DFT results

According to DFT-r2SCAN, Fe2CoNi in R3m has a density of electronic states g(E) within roughly 0.2 eV on either side of the Fermi level of 0.902 states/eV per atom, a Fermi velocity averaged over the Fermi surface of 2.870 10⁵ m/s, a spin polarization near the Fermi level of -71.24 % and a largest atomic spin magnetic moment of 2.830 Bohr magnetons.
According to DFT (LDA), CuSe in Pmmn has a density of electronic states g(E) within roughly 0.2 eV on either side of the Fermi level of 0.459 states/eV per atom and a Fermi velocity averaged over the Fermi surface of 5.248 10⁵ m/s.
According to DFT-r2SCAN, trigonal CuIn in P3m1 (remark: doubtful) has a density of electronic states g(E) within roughly 0.2 eV on either side of the Fermi level of 0.368 states/eV per atom and a Fermi velocity averaged over the Fermi surface of 9.145 10⁵ m/s.
At the DFT-PBEsol level, tetragonal MnFe in P4/nmm (-1.5% biaxial strain parallel to (001)) shows a density of electronic states g(E) within roughly 0.2 eV on either side of the Fermi level of 1.286 states/eV per atom, a Fermi velocity averaged over the Fermi surface of 2.238 10⁵ m/s, a spin polarization near the Fermi level of 43.18 %, a largest atomic spin magnetic moment of 2.147 Bohr magnetons, an elastic strain energy of 3.543 meV/atom and an avg. in-plane stress (+ = tension) of -3.411 GPa.
At the DFT-PBEsol level, orthorhombic Pd₃Ag in Cmmm shows a density of electronic states g(E) within roughly 0.2 eV on either side of the Fermi level of 1.097 states/eV per atom and a Fermi velocity averaged over the Fermi surface of 3.387 10⁵ m/s.
According to DFT-r2SCAN, Cu in Fm-3m has a density of electronic states g(E) within roughly 0.2 eV on either side of the Fermi level of 0.290 states/eV per atom and a Fermi velocity averaged over the Fermi surface of 11.41 10⁵ m/s.
According to DFT-r2SCAN, WC-type NbN in P6̄m2 (+1% [0001] uniaxial strain) has a density of electronic states g(E) within roughly 0.2 eV on either side of the Fermi level of 0.077 states/eV per atom, an elastic strain energy of 2.510 meV/atom and a tension-positive uniaxial stress of 7.447 GPa.
According to DFT-PBE, In4NAs3 in Pmm2 (-2% biaxial strain in the (010) plane) has a density of electronic states g(E) within roughly 0.2 eV on either side of the Fermi level of 0.049 states/eV per atom.
At the PBE+D3(BJ) level, GaNbS2Se2 in P3m1 shows a density of electronic states g(E) within roughly 0.2 eV on either side of the Fermi level of 0.788 states/eV per atom.
According to DFT-r2SCAN, InPbSi in P63/mmc (on the lattice of LiPbSi) has a density of electronic states g(E) within roughly 0.2 eV on either side of the Fermi level of 0.419 states/eV per atom.
According to revPBE, monoclinic Cs₃Bi₂ in C2/c (+1% [100] uniaxial strain) has a density of electronic states g(E) within roughly 0.2 eV on either side of the Fermi level of 1.178 states/eV per atom.
At the AM05 level, cubic CoSi₂ in Fm3̄m (in the RuSi₂ lattice) shows a density of electronic states g(E) within roughly 0.2 eV on either side of the Fermi level of 0.478 states/eV per atom, a Fermi velocity averaged over the Fermi surface of 5.993 10⁵ m/s and a largest atomic spin magnetic moment of 0.000 Bohr magnetons.
At the LAK level, rhombohedral Mn₃FeGe₄ in R3 (at a pressure of 6 GPa) shows a density of electronic states g(E) within roughly 0.2 eV on either side of the Fermi level of 0.410 states/eV per atom, a spin polarization near the Fermi level of -8.28 % and a largest atomic spin magnetic moment of 2.763 Bohr magnetons.
According to DFT-r2SCAN, rhombohedral Y₄IrCuZn₂ in R3̄m has a density of electronic states g(E) within roughly 0.2 eV on either side of the Fermi level of 0.485 states/eV per atom.
According to DFT-PBE, orthorhombic AgInBi in Imm2 (+1% [010] uniaxial strain) has a density of electronic states g(E) within roughly 0.2 eV on either side of the Fermi level of 0.430 states/eV per atom and a Fermi velocity averaged over the Fermi surface of 9.420 10⁵ m/s.
According to LDA+SOC, Ge2Ga2Te5 in P-3m1 has a density of electronic states g(E) within roughly 0.2 eV on either side of the Fermi level of 0.397 states/eV per atom.
At the DFT (LDA) level, trigonal CrTiZrN₃ in P3m1 shows a density of electronic states g(E) within roughly 0.2 eV on either side of the Fermi level of 0.428 states/eV per atom, a spin polarization near the Fermi level of 11.39 % and a largest atomic spin magnetic moment of 2.170 Bohr magnetons.
According to DFT-PBE, tetragonal CaIn₂Si₂ in P4mm (remark: doubtful) has a density of electronic states g(E) within roughly 0.2 eV on either side of the Fermi level of 0.137 states/eV per atom.
According to LAK, Mn3Fe3Sn2 in P-6m2 has a density of electronic states g(E) within roughly 0.2 eV on either side of the Fermi level of 0.726 states/eV per atom, a spin polarization near the Fermi level of -32.19 % and a largest atomic spin magnetic moment of 3.153 Bohr magnetons.
According to r²SCAN+SOC, alpha-Sn (+1.5% biaxial strain parallel to (001)) has a density of electronic states g(E) within roughly 0.2 eV on either side of the Fermi level of 0.047 states/eV per atom.
According to TPSS, monoclinic ordered Si₀.₅Ge₀.₁₂₅Sn₀.₃₇₅ in P2 (+1.5% [001]/[010] shear strain) has a density of electronic states g(E) within roughly 0.2 eV on either side of the Fermi level of 0.030 states/eV per atom, an elastic strain energy of 0.828 meV/atom and a τ_shear of 0.686 GPa.
At the DFT-PBEsol level, rhombohedral SrAg₄AsSb in R3m (-1.6% [0001] uniaxial strain) shows a density of electronic states g(E) within roughly 0.2 eV on either side of the Fermi level of 0.145 states/eV per atom, an elastic strain energy of 1.287 meV/atom and a tension-positive uniaxial stress of -1.187 GPa.
At the DFT-PBEsol level, orthorhombic Fe₃NiB₄ in Imm2 (-3% uniaxial deformation along [001], cell otherwise fixed) shows a density of electronic states g(E) within roughly 0.2 eV on either side of the Fermi level of 0.551 states/eV per atom, a spin polarization near the Fermi level of -53.31 %, a largest atomic spin magnetic moment of 1.291 Bohr magnetons, an elastic strain energy of 13.33 meV/atom and a tension-positive uniaxial stress of -18.90 GPa.
According to DFT-PBE, hexagonal Zr₄GaAlC₂ in P6̄m2 has a density of electronic states g(E) within roughly 0.2 eV on either side of the Fermi level of 0.341 states/eV per atom.
At the DFT-PBEsol level, tetragonal Re₃Mn₃In₂C₂ in P4̄m2 (-3% biaxial strain parallel to (001)) (remark: not the ground state) shows a density of electronic states g(E) within roughly 0.2 eV on either side of the Fermi level of 0.813 states/eV per atom, a spin polarization near the Fermi level of -3.57 %, a largest atomic spin magnetic moment of 1.730 Bohr magnetons, an elastic strain energy of 41.52 meV/atom and an avg. in-plane stress (+ = tension) of -17.76 GPa.
At the DFT (LDA) level, tetragonal Ag₂Li₃F₅ in I4/mmm (remark: doubtful) shows a density of electronic states g(E) within roughly 0.2 eV on either side of the Fermi level of 0.204 states/eV per atom.
According to DFT-PBEsol, rhombohedral Ti₃Nb₂CN₄ in R3m (+2% [0001] uniaxial strain) has a density of electronic states g(E) within roughly 0.2 eV on either side of the Fermi level of 0.351 states/eV per atom, an elastic strain energy of 4.589 meV/atom and a tension-positive uniaxial stress of 7.723 GPa.
At the DFT-PBE level, monoclinic Hf₄PtSi₃ in Pm (+4.5% biaxial (001) strain at constant perpendicular cell length) shows a density of electronic states g(E) within roughly 0.2 eV on either side of the Fermi level of 0.624 states/eV per atom, an elastic strain energy of 71.79 meV/atom and an avg. in-plane stress (+ = tension) of 12.86 GPa.
According to DFT (LDA), trigonal PtCu in P3m1 (+1.5% biaxial strain parallel to (0001)) has a density of electronic states g(E) within roughly 0.2 eV on either side of the Fermi level of 0.576 states/eV per atom, an elastic strain energy of 7.811 meV/atom and an avg. in-plane stress (+ = tension) of 6.110 GPa.
According to DFT-PBEsol, rhombohedral PdPtSe₂ in R3m (in the PdPtTe₂ lattice) has a density of electronic states g(E) within roughly 0.2 eV on either side of the Fermi level of 0.639 states/eV per atom and a Fermi velocity averaged over the Fermi surface of 5.064 10⁵ m/s.
According to DFT (LDA), tetragonal MnFeCo₃Ni₃ in P4̄m2 (+2% biaxial strain parallel to (001)) has a density of electronic states g(E) within roughly 0.2 eV on either side of the Fermi level of 1.234 states/eV per atom, a spin polarization near the Fermi level of -4.92 % and a largest atomic spin magnetic moment of 2.639 Bohr magnetons.
At the DFT-PBEsol level, TiGeSi in F222 (+1% biaxial strain in the (001) plane, other dimensions held) shows a density of electronic states g(E) within roughly 0.2 eV on either side of the Fermi level of 0.359 states/eV per atom, an elastic strain energy of 2.489 meV/atom and an avg. in-plane stress (+ = tension) of 2.976 GPa.